Simulation summary

## cubic Co4Mn3Ge(310) in Im-3m
r²SCAN results
surface energy per unit area: 2.2 J m-2

## orthorhombic Ga3Ca7N2(110) in Cmmm
PBEsol results
surface energy per unit area: 0.7 J m-2

## β-cadmium uranate(010)
r²SCAN results
surface energy per unit area: 0.4 J m-2

## cubic Al4MgLa(311) in F-43m
r²SCAN results
surface energy per unit area: 0.8 J m-2

## hexagonal Al2Pt3Sr(20-21) in P6/mmm
r²SCAN results
surface energy per unit area: 1.4 J m-2

## orthorhombic AlRu6Ti5(112) in Immm
r²SCAN results
surface energy per unit area: 3.0 J m-2

## orthorhombic Sc3BO6(011) in Pnma
r2SCAN+rVV10 results
surface energy per unit area: 1.7 J m-2

## orthorhombic KGdCO3F2(010) in Fddd
r²SCAN results
surface energy per unit area: 0.5 J m-2

## Ti4GeSi3 in P21/m, (100) surface
r²SCAN results
surface energy per unit area: 1.8 J m-2

## monoclinic RhSi29N40(100) in Pm
r²SCAN results
remark: may be polar
surface energy per unit area: 2.4 J m-2

## orthorhombic Ti2LuNaO6(001) in Pmn21
r²SCAN results
surface energy per unit area: 1.2 J m-2

## orthorhombic AlCo5Fe2(010) in Pbam
r²SCAN results
surface energy per unit area: 2.4 J m-2

## tetragonal Pt6TiSm(113) in P4/mmm
r²SCAN results
surface energy per unit area: 1.9 J m-2

## stannite HgCu2GeTe4(112)
r2SCAN+rVV10 results
surface energy per unit area: 0.5 J m-2

## wurtzite-stannite SnHgAg2S4(010)
r2SCAN+rVV10 results
surface energy per unit area: 0.3 J m-2

## tetragonal In3RhSc4(001) in P4/mmm
r²SCAN results
surface energy per unit area: 1.4 J m-2

## monoclinic Ga7BSe20(001) in Cm
r2SCAN+rVV10 results
surface energy per unit area: 0.2 J m-2

## orthorhombic Pt2Gd7Te2(010) in Imm2
r2SCAN+rVV10 results
surface energy per unit area: 0.9 J m-2

## Ga4SbAs3 in P-43m, (210) surface
r2SCAN+rVV10 results
surface energy per unit area: 1.0 J m-2

## tetragonal BiAl2P(211) in I-42d
r²SCAN results
surface energy per unit area: 0.7 J m-2

## tetragonal HgTb5Se4(110) in I4/m
r2SCAN+rVV10 results
surface energy per unit area: 1.0 J m-2

## tetragonal Al3TaTi4(100) in I4/mcm
r²SCAN results
surface energy per unit area: 2.1 J m-2

## rhombohedral calcium titanate(2-1-13) in R-3
r2SCAN+rVV10 results
surface energy per unit area: 1.2 J m-2

## rhombohedral Ni9Mg2Pr(10-11) in R-3m
r²SCAN results
surface energy per unit area: 1.8 J m-2